Simulation summary

GaAs, complex of a gallium antisite on the arsenic site and an interstitial hydrogen atom, charge-state-specific ground-state geometry by r2SCAN meta-GGA => minimum principal component of the elastic dipole tensor for q = 0 (positive = expansive) 0.5 eV, P$_2$ (q = 0), elastic dipole tensor eigenvalue with P$_1$ ≤ P$_2$ ≤ P$_3$ (positive for expansion) 7.4 eV, largest principal value of the elastic dipole tensor in charge state 0 (positive for lattice expansion) 7.5 eV
HfZrO$_4$ [No. 7], complex of an yttrium-for-zirconium substitution and a missing oxygen atom, ordered alloy, ground-state structure in each charge state by DD-r2SCAN (remark: the supercell may bias an open shell's anisotropy; not checked against measurements) => minimum principal component of the elastic dipole tensor for q = 0 (positive = expansive) 3.6 eV, P$_2$ (q = 0), elastic dipole tensor eigenvalue with P$_1$ ≤ P$_2$ ≤ P$_3$ (positive for expansion) 4.8 eV, largest principal value of the elastic dipole tensor in charge state 0 (positive for lattice expansion) 7.4 eV
quartz (SiO$_2$) [No. 154], complex of a carbon-for-silicon substitution and a magnesium-for-silicon substitution, charge-state-specific ground-state geometry by DD-r2SCAN (remark: the supercell may bias an open shell's anisotropy; not checked against measurements) => lowest principal elastic dipole moment at charge -1 and E$_F$ = E$_v$ (positive sign: defect expands the lattice) -3.5 eV, P$_2$ (principal elastic dipole components ordered P$_1$ ≤ P$_2$ ≤ P$_3$, positive = expansive), q = -1, E$_F$ = E$_{VBM}$ 2.6 eV, elastic dipole tensor, max. principal value (q = -1, E$_F$ at VBM, > 0 for expansion) 9.5 eV
monoclinic HfO2 [P21/c], Si on Hf's site next to Y on Hf's site, in its lowest form at each charge by DD-r2SCAN (remark: not checked against measurements) => lowest principal elastic dipole moment at charge -1 and E$_F$ = E$_v$ (positive sign: defect expands the lattice) 6.9 eV, P$_2$ (principal elastic dipole components ordered P$_1$ ≤ P$_2$ ≤ P$_3$, positive = expansive), q = -1, E$_F$ = E$_{VBM}$ 11.3 eV, elastic dipole tensor, max. principal value (q = -1, E$_F$ at VBM, > 0 for expansion) 20.5 eV
GaN, complex of an iron-for-gallium substitution and an interstitial lithium atom, charge-state-specific ground-state geometry by DD-r2SCAN (remark: not checked against measurements) => minimum principal component of the elastic dipole tensor for q = 0 (positive = expansive) 8.2 eV, P$_2$ (q = 0), elastic dipole tensor eigenvalue with P$_1$ ≤ P$_2$ ≤ P$_3$ (positive for expansion) 9.6 eV, largest principal value of the elastic dipole tensor in charge state 0 (positive for lattice expansion) 10.3 eV
sapphire (Al$_2$O$_3$), complex of a carbon-for-aluminum substitution and a lanthanum-for-aluminum substitution, charge-state-specific ground-state geometry by r2SCAN meta-GGA (remark: the supercell may bias an open shell's anisotropy; not checked against measurements) => lowest principal elastic dipole moment at charge +2 and E$_F$ = E$_v$ (positive sign: defect expands the lattice) 19.0 eV, P$_2$ (principal elastic dipole components ordered P$_1$ ≤ P$_2$ ≤ P$_3$, positive = expansive), q = +2, E$_F$ = E$_{VBM}$ 28.6 eV, elastic dipole tensor, max. principal value (q = +2, E$_F$ at VBM, > 0 for expansion) 44.8 eV
cubic Y$_2$O$_3$, complex of a germanium-for-yttrium substitution and an interstitial hydrogen atom, charge-state-specific ground-state geometry by HSE06 hybrid DFT (remark: not checked against measurements) => minimum principal component of the elastic dipole tensor for q = 0 (positive = expansive) 4.5 eV, P$_2$ (q = 0), elastic dipole tensor eigenvalue with P$_1$ ≤ P$_2$ ≤ P$_3$ (positive for expansion) 7.2 eV, largest principal value of the elastic dipole tensor in charge state 0 (positive for lattice expansion) 9.7 eV
β-SiC, silver-for-silicon substitution, charge-state-specific ground-state geometry by r2SCAN meta-GGA (remark: the spin is unsure; not checked against measurements) => lowest principal elastic dipole moment at charge -1 and E$_F$ = E$_v$ (positive sign: defect expands the lattice) 10.1 eV, P$_2$ (principal elastic dipole components ordered P$_1$ ≤ P$_2$ ≤ P$_3$, positive = expansive), q = -1, E$_F$ = E$_{VBM}$ 10.7 eV, elastic dipole tensor, max. principal value (q = -1, E$_F$ at VBM, > 0 for expansion) 17.9 eV
CuAu-I ordered InGaAs$_2$ [No. 115], complex of a beryllium-for-gallium substitution and an interstitial hydrogen atom, ordered alloy, ground-state structure in each charge state by HSE06 hybrid DFT (remark: not checked against measurements) => minimum principal component of the elastic dipole tensor for q = 0 (positive = expansive) -2.2 eV, P$_2$ (q = 0), elastic dipole tensor eigenvalue with P$_1$ ≤ P$_2$ ≤ P$_3$ (positive for expansion) -1.5 eV, largest principal value of the elastic dipole tensor in charge state 0 (positive for lattice expansion) 3.0 eV
wurtzite AlN [P63mc], Si on Al's site next to Y on Al's site, in its lowest form at each charge by r2SCAN meta-GGA (remark: not checked against measurements) => minimum principal component of the elastic dipole tensor for q = 0 (positive = expansive) 12.6 eV, P$_2$ (q = 0), elastic dipole tensor eigenvalue with P$_1$ ≤ P$_2$ ≤ P$_3$ (positive for expansion) 13.0 eV, largest principal value of the elastic dipole tensor in charge state 0 (positive for lattice expansion) 17.4 eV
HfSiO4 [I41/amd], interstitial Zr, in the lowest form on its migration path by HSE06 hybrid DFT (remark: not checked against measurements) => lowest principal elastic dipole moment at charge +2 and E$_F$ = E$_v$ (positive sign: defect expands the lattice) 8.1 eV, P$_2$ (principal elastic dipole components ordered P$_1$ ≤ P$_2$ ≤ P$_3$, positive = expansive), q = +2, E$_F$ = E$_{VBM}$ 22.4 eV, elastic dipole tensor, max. principal value (q = +2, E$_F$ at VBM, > 0 for expansion) 33.0 eV
monoclinic ZrO$_2$, complex of an aluminum-for-zirconium substitution and a carbon-for-oxygen substitution, charge-state-specific ground-state geometry by r2SCAN meta-GGA (remark: the supercell may bias an open shell's anisotropy; not checked against measurements) => lowest principal elastic dipole moment at charge +2 and E$_F$ = E$_v$ (positive sign: defect expands the lattice) -3.3 eV, P$_2$ (principal elastic dipole components ordered P$_1$ ≤ P$_2$ ≤ P$_3$, positive = expansive), q = +2, E$_F$ = E$_{VBM}$ 0.3 eV, elastic dipole tensor, max. principal value (q = +2, E$_F$ at VBM, > 0 for expansion) 7.9 eV
beta-Si3N4 [P63/m], Al on Si's site next to Al on Si's site, in its lowest form at each charge by r2SCAN meta-GGA (remark: the pair may not be bound; not checked against measurements) => lowest principal elastic dipole moment at charge -2 and E$_F$ = E$_v$ (positive sign: defect expands the lattice) 12.3 eV, P$_2$ (principal elastic dipole components ordered P$_1$ ≤ P$_2$ ≤ P$_3$, positive = expansive), q = -2, E$_F$ = E$_{VBM}$ 14.7 eV, elastic dipole tensor, max. principal value (q = -2, E$_F$ at VBM, > 0 for expansion) 19.3 eV
hexagonal La$_2$O$_3$ [No. 164], complex of an yttrium-for-lanthanum substitution and an yttrium-for-lanthanum substitution, charge-state-specific ground-state geometry by DD-r2SCAN (remark: the supercell may bias an open shell's anisotropy; not checked against measurements) => lowest principal elastic dipole moment at charge +1 and E$_F$ = E$_v$ (positive sign: defect expands the lattice) -13.0 eV, P$_2$ (principal elastic dipole components ordered P$_1$ ≤ P$_2$ ≤ P$_3$, positive = expansive), q = +1, E$_F$ = E$_{VBM}$ -8.4 eV, elastic dipole tensor, max. principal value (q = +1, E$_F$ at VBM, > 0 for expansion) -6.5 eV
rhombohedral LaAlO$_3$ [No. 167], complex of a nitrogen-for-oxygen substitution and a missing aluminum atom, charge-state-specific ground-state geometry by r2SCAN meta-GGA (remark: rough, as the host's stress is far from linear; the supercell may bias an open shell's anisotropy; not checked against measurements) => lowest principal elastic dipole moment at charge +1 and E$_F$ = E$_v$ (positive sign: defect expands the lattice) 2.4 eV, P$_2$ (principal elastic dipole components ordered P$_1$ ≤ P$_2$ ≤ P$_3$, positive = expansive), q = +1, E$_F$ = E$_{VBM}$ 4.3 eV, elastic dipole tensor, max. principal value (q = +1, E$_F$ at VBM, > 0 for expansion) 13.7 eV
ZnO, silver-for-zinc substitution, charge-state-specific ground-state geometry by DD-r2SCAN (remark: not checked against measurements) => minimum principal component of the elastic dipole tensor for q = 0 (positive = expansive) 4.7 eV, P$_2$ (q = 0), elastic dipole tensor eigenvalue with P$_1$ ≤ P$_2$ ≤ P$_3$ (positive for expansion) 7.9 eV, largest principal value of the elastic dipole tensor in charge state 0 (positive for lattice expansion) 7.9 eV
cubic CaF$_2$, complex of an oxygen-for-fluorine substitution and an yttrium-for-calcium substitution, charge-state-specific ground-state geometry by r2SCAN meta-GGA (remark: the supercell may bias an open shell's anisotropy; not checked against measurements) => lowest principal elastic dipole moment at charge +1 and E$_F$ = E$_v$ (positive sign: defect expands the lattice) -1.3 eV, P$_2$ (principal elastic dipole components ordered P$_1$ ≤ P$_2$ ≤ P$_3$, positive = expansive), q = +1, E$_F$ = E$_{VBM}$ 2.4 eV, elastic dipole tensor, max. principal value (q = +1, E$_F$ at VBM, > 0 for expansion) 3.0 eV
sinoite (Si$_2$N$_2$O), complex of a phosphorus-for-silicon substitution and a phosphorus-for-silicon substitution, charge-state-specific ground-state geometry by HSE06 hybrid DFT (remark: not checked against measurements) => lowest principal elastic dipole moment at charge -2 and E$_F$ = E$_v$ (positive sign: defect expands the lattice) 4.9 eV, P$_2$ (principal elastic dipole components ordered P$_1$ ≤ P$_2$ ≤ P$_3$, positive = expansive), q = -2, E$_F$ = E$_{VBM}$ 11.3 eV, elastic dipole tensor, max. principal value (q = -2, E$_F$ at VBM, > 0 for expansion) 12.7 eV